DFT results

HSE06 predicts that Cu2Al2Te2SeS in P1 has a highest Gamma-point phonon wavenumber of the calculated cell of 399.0 cm⁻¹ and an alloy formation enthalpy from the C2 parent compounds Cu2Al2SeS3 and Cu2Al2Te3Se of 19.41 meV/atom.

PET-OMAD-S (machine-learned potential) predicts that Sc2Al2AsS3 in Imm2 has a highest Gamma-point phonon wavenumber of the calculated cell of 312.2 cm⁻¹ and an alloy formation enthalpy from the I4/mmm parent compounds Sc4AsS3 and Al4AsS3 of 111.4 meV/atom.